r²SCAN run on tetragonal Hf₂CrB₂ in P4/mbm finished: calculated energy band gap = 0.00 eV
r²SCAN run on cubic PrO in Fm3̄m finished: real part of the dielectric function at 633 nm = -10, Im(ε) at 633 nm = 2.5
r²SCAN run on HfCrGe in Pnma finished: Hf 5d orbital occupancy per atom = 3.1, occupied Hf 5d band centre relative to EF = -2.28 eV, Cr 3d orbital occupancy per atom = 5.0, occupied Cr 3d band centre relative to EF = -1.99 eV, Ge 4s orbital occupancy per atom = 1.3, occupied Ge 4s band centre relative to EF = -9.48 eV
r²SCAN run on Ca2Au3Ga in Fmmm finished: density of states at the Fermi energy including spin-orbit interaction = 0.50 per eV per atom
r2SCAN + SOC run on tetragonal LuFe₄Al₈ in I4/mmm finished: spin-only saturation magnetization μ₀M_s = 0.43 T
r²SCAN run on Sr2MgAu2 in Immm finished: E_f = -0.67 eV/atom
r2SCAN+U shifted to the HSE06 gap run on cubic Ba₂FeRuO₆ in Fm3̄m finished: static index of refraction (electronic only) = 2.53, high-frequency dielectric constant = 6.41, real refractive index (589 nm) = 2.81, photon energy at which the direct absorption coefficient reaches 1 μm⁻¹ = 2.65 eV, calculated absorption edge offset above Eg = 0.34 eV, photon energy at which the direct absorption coefficient reaches 10 μm⁻¹ = 2.79 eV
r2SCAN+U run on monoclinic TlCrP₂O₇ in P2₁/c finished: highest spin moment in any atom-centred sphere = 2.41 μB, min E(other magnetic orders) − min E(altermagnetic orders) = -0.9 meV per magnetic atom
r²SCAN run on tetragonal Fe₃B in I4̄ finished: DOS at the Fermi level = 0.50 per eV per atom
r²SCAN run on cubic Nb₁₁W₅ in Pm3̄m finished: volume-normalised absorption cross-section of a small spherical particle in water over 400–700 nm = 12 μm²/μm³, volume-normalised absorption cross-section of a small spherical particle in water over 700–1350 nm = 4.5 μm²/μm³
r²SCAN run on Y2CoSi in P21/m finished: DOS at the Fermi level = 0.49 per eV per atom
r2SCAN+rVV10 run on SnTe2 in P21/m finished: occupied Te 5p band centre relative to EF = -2.73 eV
r²SCAN run on monoclinic Na₂PbNpO₆ in P2₁/c finished: Np 5f orbital occupancy per atom = 3.6, VBM-referenced center of mass of the occupied Np 5f partial DOS = -1.60 eV, O 2p orbital occupancy per atom = 4.7, VBM-referenced center of mass of the occupied O 2p partial DOS = -2.30 eV
r²SCAN run on weberite Na₂CuInF₇ finished: n-type DOS effective mass = 12 m₀, effective density of states in the conduction band at 300 K = 1e+21 per cm³, energy distance to the next-lowest conduction band with the same spin orientation = 0.00 eV, effective mass of holes = 22 m₀, hole density-of-states effective mass = 12 m₀, 300 K effective density of valence-band states NV = 9.9e+20 per cm³
r²SCAN run on orthorhombic BaSr₂Fe₂N₄ in Immm finished: E_f = -0.66 eV/atom
r²SCAN run on tetragonal ScZrBi in I4/mmm (remark: metallic, and in good metals electrons carry most of the heat) finished: ratio of bulk to shear moduli (K/G) = 2.27, speed of sound (longitudinal) = 4.01 km s⁻¹, sound velocity vT (shear mode) = 2.11 km s⁻¹, average acoustic velocity = 2.36 km s⁻¹, Debye characteristic temperature = 243 K, minimum phonon thermal conductivity = 0.55 W m⁻¹ K⁻¹
r²SCAN run on monoclinic ScPtGaSi in C2/m finished: DOS at the Fermi level = 0.29 per eV per atom
r2SCAN+rVV10 run on rhombohedral PtSc₇Br₁₂ in R3̄ finished: n-type DOS effective mass = 3.9 m₀, effective density of states in the conduction band at 300 K = 1.9e+20 per cm³, energy distance to the next-lowest conduction band with the same spin orientation = 0.00 eV, energy separation to the opposite-spin conduction band minimum = 0.09 eV, effective mass of holes = 7.9 m₀, hole density-of-states effective mass = 3.9 m₀
r²SCAN run on tetragonal La₂NiAl₇ in I4₁md finished: shear elastic modulus = 52.8 GPa, elastic modulus = 130 GPa, Poisson's ratio σ = 0.23, ρ = 4.33 g/cc, K = 81.1 GPa, universal anisotropy factor AU = 0.37
r²SCAN run on orthorhombic La₃Co₂Ge₂ in Immm finished: cobalt site moment = 1.51 μB, germanium site moment = 0.04 μB
r²SCAN run on LaAgZn in Pnma finished: real part of the dielectric function at 633 nm = -11, Im(ε) at 633 nm = 13
r2SCAN+rVV10 shifted to the HSE06 gap run on monoclinic C₁₇H₁₆ClNO in P2₁ finished: index of refraction at 41° to the a-axis for a wavelength of 589 nm = 1.70, index of refraction along b at a wavelength of 589 nm = 1.76, principal index of refraction at λ = 589 nm with vibration direction 36° from c = 2.07
r2SCAN+rVV10 run on Ba2Mn2Bi2O in P63/mmc finished: highest spin moment in any atom-centred sphere = 3.66 μB, min E(other magnetic orders) − min E(altermagnetic orders) = -30 meV per magnetic atom
r²SCAN run on rhombohedral V₃Fe₄Zn in R3̄m finished: interband part of Im ε(ω) at a photon energy of 0.5 eV = 80, interband part of Im ε(ω) at a photon energy of 0.75 eV = 56, interband part of Im ε(ω) at a photon energy of 1 eV = 41, interband part of Im ε(ω) at a photon energy of 1.25 eV = 35, interband part of Im ε(ω) at a photon energy of 1.5 eV = 26, interband part of Im ε(ω) at a photon energy of 2 eV = 18
r²SCAN run on trigonal Mg₆Rh₂Pd in P3̄m1 finished: rhodium 4d density of states at the Fermi energy per eV per rhodium atom = 0.24, palladium 4d density of states at the Fermi energy per eV per palladium atom = 0.066
HSE06 run on monoclinic ordered Sn₃PSe₁.₅S₀.₅ in C2/m finished: calculated Eg^SOC = 0.00 eV
r2SCAN+U run on cubic Rb₂LiPuF₆ in Fm3̄m finished: electric field gradient (EFG) Vzz at rubidium nuclei = 0.086 ×10²¹ V/m², EFG asymmetry parameter η at the Rb site = 0.00, Rb NQCC (absolute value) = 0.278 MHz, frequency of the uppermost Rb NQR line = 0.139 MHz, electric field gradient (EFG) Vzz at lithium nuclei = -0.024 ×10²¹ V/m², EFG asymmetry parameter η at the Li site = 0.00
r²SCAN run on tetragonal Ca₂Pt₅Cu₂In in P4/mbm finished: reflectance at a wavelength of 450 nm = 54 %, reflectance at a wavelength of 550 nm = 56 %, reflectance at a wavelength of 633 nm = 58 %, reflectance at a wavelength of 650 nm = 58 %
r²SCAN run on triclinic Ni₂CuZn₉ in P1̄ finished: interband part of Im ε(ω) at a photon energy of 3 eV = 15, interband part of Im ε(ω) at a photon energy of 5 eV = 6.1
r²SCAN run on tetragonal Ti₂CrCoPt₂Al₂ in P4̄m2 finished: volume = 13.9 Å³/atom
r²SCAN run on orthorhombic BaCuF₅ in Immm finished: Ba 5p orbital occupancy per atom = 6.0, VBM-referenced center of mass of the occupied Ba 5p partial DOS = -10.16 eV, Cu 3d orbital occupancy per atom = 8.8, VBM-referenced center of mass of the occupied Cu 3d partial DOS = -3.35 eV, F 2p orbital occupancy per atom = 5.7, VBM-referenced center of mass of the occupied F 2p partial DOS = -3.29 eV
r2SCAN+U run on orthorhombic CsNiGaF₆ in Imma finished: E_f = -2.83 eV/atom